Simulation summary

We ran LAK on r2SCAN geometries on an O atom (bonded to 2 In and 2 Zn; 2.59 Å from the defect) at an O vacancy holding one H (charge +1; as H on metal; the missing O was bonded to 4 In; nearest metals In at 2.1 Å, In at 2.2 Å, In at 2.8 Å, Zn at 3.2 Å and In at 3.2 Å) in a-In-Zn-O (cation ratio In:Zn = 1:1) (remark: such values missed their lab check; a learned potential made the glass; includes a lasting rearrangement of the glass) and found that its oxygen-17 quadrupolar coupling C_Q is -3.28 MHz. We ran r2SCAN+rVV10 on the reaction Al-O + NH3 → Al-NH2 + H-O of one molecule with one Al-O bond in glassy Al2O3 (at one 1.91 Å bond picked as typical, with the attacked Al bonded to 5 O, and the leaving O to 4 Al at angles of 91°, 92° and 156° to the bond, in the product) (remark: a learned potential made the glass; other bonds change too; the attacked bond doesn't fully break) and found that its interatomic distance from the attacked Al center to the leaving-group O is 2.35 angstrom, its d(Al–N) between the attacked atom and the N from the molecule is 1.95 angstrom, its r(N_mol···H_transferred) is 1.96 angstrom and its O(leaving)–H(transferred) distance is 0.98 angstrom. We ran ωB97M-V/C-PCM//B3LYP-D4 with no outer waters and a literature proton hydration energy on the aqueous equilibrium [Al(C2HO4)(H2O)4]²⁺ ⇌ [Al(C2O4)(H2O)4]⁺ + H⁺ (ligand, in any protonation state: oxalate) (remark: the same calculation in ωB97M-V/SMD missed its lab check) and found that its pK_a at 25 °C is -11.3. We ran transition-state theory on optB88-vdW//r2SCAN+rVV10 on tricarbonyl(trimethylenemethane)ruthenium adsorbed on a full inhibitor layer of benzotriazole (bound by benzotriazole → C6H4N3* + ½ H2; 4.7 per nm²), less one molecule per cell, on bare Cu(111) surface (A = 1.48 nm² per cell) (remark: not checked against measurements; with estimated vibrations) and found that its log10 of the rate constant for non-dissociative desorption in s⁻¹ at 150 °C is 10.1, its log10 of the rate constant for non-dissociative desorption in s⁻¹ at 250 °C is 11.6 and its log10 of the rate constant for non-dissociative desorption in s⁻¹ at 350 °C is 12.5. We ran rev-vdW-DF2//r2SCAN+rVV10 on the ligand transfer F* + BBr3 → Br* + BFBr2, which hands Br to a top Hf atom (originally bonded to 5 F and 3 O) on F-covered monoclinic HfO2(-111), 18.3 F atoms/nm² (surface area of 1.31 nm² per cell) (remark: not checked against measurements; a surface atom is also pulled from its site; the product has a lower form; the starting site has a lower form; the surface is metastable, as it has a lower form) and found that its ΔE_r from isolated reactants to desorbed products is 0.04 eV and its E_des of the gaseous product is 0.31 eV. We ran RPBE//rev-vdW-DF2 on CH2OH* on N/Ti-terminated TiN(100) (remark: the same calculation in rev-vdW-DF2 missed its lab check) and found that its formation energy E_f with respect to gaseous CH4, H2O and H2 is 1.93 eV. We ran transition-state theory on ωB97M-V//r2SCAN+rVV10 on the reaction O-H* + Ru(cymene)(chd) → O-Ru(chd)(cymene·H)* (Ru(cymene)(chd) = (1,3-cyclohexadiene)(p-cymene)ruthenium) at a full inhibitor layer of bis(dimethylamino)dimethylsilane (bound by SiMe2(NMe2)2 + H* → SiC4H12N* + C2H7N; 2.1 per nm²) on a-SiO2 slab with 4.1 surface OH per nm² (1.45 nm² periodic slab, gas held at 10 Pa) (remark: not checked against measurements; from a constrained structure, not a true saddle; one patch of a glass that a learned potential made; the product can fall back, so it assumes a further step that takes 1 s; the slab has a lower form; with estimated vibrations) and found that its log10(net TOF / s⁻¹) at 150 °C, without competing reactions is -26.2, its log10(net TOF / s⁻¹) at 250 °C, without competing reactions is -24.3 and its log10(net TOF / s⁻¹) at 350 °C, without competing reactions is -23.0. When an ordered monolayer of the carboxylic acid C9H18O2 (R-COOH → RCOO* + ½ H2, R = octyl) on bare Ag(111) is calculated with r2SCAN+rVV10 on rev-vdW-DF2 geometries (remark: this kind of calculation missed its lab check), the most stable coverage by energy per molecule (among 3.97, 4.63 and 5.56) is 5.56 molecules/nm². We ran LAK on r2SCAN geometries on a Ga atom (bonded to 4 O; 3.10 Å from the defect) at interstitial H (charge +1; as a hydroxyl; nearest metals In at 2.6 Å, In at 2.7 Å, Ga at 3.0 Å, Ga at 3.1 Å and Zn at 3.1 Å) in a-InGaZnO4 (low density, 5.24 g/cc) (remark: such values missed their lab check; a learned potential made the glass; the sign means little, as η is near 1) and found that its quadrupole interaction constant C_Q of the ⁷¹Ga nucleus is 23.3 MHz. When a pair of neutral Be and Mg atoms in vacuum (state: lowest found, energy reference: free atoms) is calculated with scalar-relativistic LDA (remark: not checked against measurements), the interaction energy ΔE_int at 2 Å is 1.081 eV, the interaction energy ΔE_int at 2.2 Å is 0.307 eV, the interaction energy ΔE_int at 2.4 Å is -0.092 eV and the interaction energy ΔE_int at 2.6 Å is -0.275 eV. When the gas-phase reaction Si(CF3)4 → Si(CF3)3 + CF3 is calculated with a collision-limit estimate on PBE0-D3(BJ) (remark: not checked against measurements), the upper-bound log10 k(p→∞) at 200 °C, with k in s⁻¹ is -15.0, the upper-bound log10 k(p→∞) at 300 °C, with k in s⁻¹ is -8.8 and the upper-bound log10 k(p→∞) at 400 °C, with k in s⁻¹ is -4.4. We ran rev-vdW-DF2 on CH2CCH2 adsorbed on Si-terminated MnP-type RhSi(011) (axes b < a < c) and found that its ΔZPVE on adsorption is 0.1 eV, its sum of net atomic Bader charges over the adsorbate is -1.25 e, its ΔΦ (after minus before adsorption) at one adsorbate per 1.58 nm² is -0.19 eV and its upper end of the adsorbate's harmonic vibrational spectrum is 3084 cm⁻¹.